one-shot HSE06 on r²SCAN+rVV10 orbitals and geometries gives an unsupported 6-cation-layer Hf$_{0.5}$Zr$_{0.5}$O$_{2}$ (001) slab cleaved from the tetragonal P42/nmc phase (indices based on a 3.6 × 3.6 × 5.2 Å unit cell, alternating Hf/Zr layers, 1 substitution(s) of 2 Cl for one O per 26 Å² on each side) (remark: not checked against measurements; the film left that phase as it relaxed, and what it became depends on the search; the k-mesh can miss a band edge) a mean ionization potential (IP) of the top and bottom surfaces of 9.01 eV, an electron affinity referenced to the mean vacuum level of the two surfaces of 3.74 eV and a computed energy band gap (counting any surface states) of 5.3 eV. one-shot HSE06 on r²SCAN+rVV10 orbitals and geometries gives an unsupported monoclinic θ-Al$_{2}$O$_{3}$(010) film (C2/m, 9 cation layers) (indices defined for lattice constants 11.8, 2.9, 5.6 Å, nothing adsorbed) (remark: this method missed its lab check; the k-mesh can miss a band edge) an ionisation energy I from bulk E$_{v}$ (mean of top and bottom faces) of 8.41 eV. r²SCAN+rVV10 gives a free-standing (111) slab of polar orthorhombic (Pca21) ZrO$_{2}$ with 5 cation layers (bulk P along [001], 1 surface oxygen per face per 46 Å² cell replaced, each by 2 fluorine atoms) (remark: the same calculation in HSE06 missed its lab check; it may have no barrier to the lower form; only metastable; the k-mesh can miss a band edge) a bulk-referenced ionization potential of the positively polarized surface of 7.51 eV and an ionization energy from the bulk VBM at the negative polar surface of 8.76 eV. one-shot HSE06 on r²SCAN+rVV10 orbitals and geometries gives a free-standing (101) slab of polar orthorhombic (Pca21) HfO$_{2}$ with 8 cation layers (polar c axis, coverage of 5 H$_{2}$O per 36 Å² on each face) (remark: this method missed its lab check; it may have no barrier to the lower form; some molecules are loosely bound and turn easily; sensitive to the arrangement of H; only metastable; the k-mesh can miss a band edge) a bulk-referenced ionization potential of the positively polarized surface of 6.64 eV and an ionization energy from the bulk VBM at the negative polar surface of 9.66 eV. r²SCAN+rVV10 gives c-CeO$_{2}$(100) (fluorite, Fm-3m, free-standing slab, 6 cation layers) (pristine surface) (remark: not checked against measurements; the k-mesh can miss a band edge) a mean ionization potential (IP) of the top and bottom surfaces of 7.20 eV, an electron affinity referenced to the mean vacuum level of the two surfaces of 5.33 eV and a computed energy band gap (counting any surface states) of 1.9 eV. r²SCAN+rVV10 predicts that a freestanding Ga$_{2}$O$_{3}$ membrane with ($\bar{2}$01) faces and 6 cation layers, taken from the β polymorph (C2/m) (Miller indices referred to a 12.2 × 3.0 × 5.8 Å cell, 2×1 surface cell, 2 H$_{2}$O adsorbed per 45 Å² cell on each surface) (remark: not checked against measurements; sensitive to the arrangement of H; the k-mesh can miss a band edge) has a mean ionization potential (IP) of the top and bottom surfaces of 7.42 eV, an electron affinity referenced to the mean vacuum level of the two surfaces of 4.71 eV and a computed energy band gap (counting any surface states) of 2.7 eV. one-shot HSE06 on r²SCAN+rVV10 orbitals and geometries predicts that a free-standing (100) film of 6 cation layers cut from polar orthorhombic (Pca21) HfO2 (polar axis c, 1×2 cell, bare, doped with 2 La for Hf and 1 O vacancy per 51 Å² cell, dopants in the middle layers) (remark: not checked against measurements; the doped film is only metastable; the k-mesh can miss a band edge) has an ionization potential (IP) at the face with the higher vacuum level of 8.44 eV, an ionisation energy on the lower-vacuum-level side of 7.64 eV, an electron affinity χ on the side with the higher vacuum level of 3.87 eV, an electron affinity (E$_{vac}$ − E$_{C}$), lower-E$_{vac}$ surface of 3.07 eV and a computed energy band gap (counting any surface states) of 4.6 eV. one-shot HSE06 on r²SCAN+rVV10 orbitals and geometries gives the 6-cation-layer unsupported (112) slab of anatase TiO$_{2}$ (space group I41/amd) (1 × (O → NH) per face per cell, cell area 29 Å²) (remark: this method missed its lab check; sensitive to the arrangement of H; the k-mesh can miss a band edge) an ionisation energy I from bulk E$_{v}$ (mean of top and bottom faces) of 7.88 eV. r²SCAN+rVV10 gives a freestanding MgO thin film with (210) surfaces and 16 cation layers derived from the Fm-3m rocksalt structure (4 adsorbed H$_{2}$O per face in a 2×1 cell (39 Å²)) (remark: not checked against measurements; sensitive to the arrangement of H; the k-mesh can miss a band edge) a mean ionization potential (IP) of the top and bottom surfaces of 4.14 eV, an electron affinity referenced to the mean vacuum level of the two surfaces of 0.66 eV and a computed energy band gap (counting any surface states) of 3.5 eV. HSE06 on r²SCAN+rVV10 geometries predicts that a (001)-cut slab of alpha-PbO$_{2}$-type GeO$_{2}$ (Pbcn) with 3 cationic layers and vacuum on both sides (indices defined for lattice constants 4.3, 5.3, 4.8 Å, nothing adsorbed) (remark: this method missed its lab check; it may have no barrier to the lower form; only metastable; the k-mesh can miss a band edge) has an ionisation energy I from bulk E$_{v}$ (mean of top and bottom faces) of 8.73 eV. one-shot HSE06 on r²SCAN+rVV10 orbitals and geometries predicts that a free-standing (110) film of 4 cation layers cut from rutile (P42/mnm) SnO2 (2×1 cell, with 2 × (O replaced by 2 F) on each face per 43 Å² cell) (remark: this method missed its lab check; the k-mesh can miss a band edge) has an ionisation energy I from bulk E$_{v}$ (mean of top and bottom faces) of 10.75 eV. one-shot HSE06 on r²SCAN+rVV10 orbitals and geometries gives a vacuum-separated HfO$_{2}$ (001) slab containing 6 cation layers and constructed from the monoclinic structure (space group P21/c) (2×1 cell, bare, doped with 1 Ti for Hf per 53 Å² cell, dopants in the second cation layer) (remark: not checked against measurements; the k-mesh can miss a band edge) an ionization energy of the surface near the dopants of 8.16 eV, a far-side ionization potential (IP) of 8.17 eV, a χ (dopant-side surface) of 3.21 eV, a depth of the conduction band minimum below the vacuum level of the far face of 3.21 eV and a computed energy band gap (counting any surface states) of 5.0 eV. r²SCAN+rVV10 gives a (11$\bar{2}$0) slab in vacuum with 10 cation layers cleaved from bulk wurtzite ZnO (space group P6_3mc) (pristine surface) (remark: the same calculation in HSE06 missed its lab check; the k-mesh can miss a band edge) an ionisation energy I from bulk E$_{v}$ (mean of top and bottom faces) of 6.25 eV.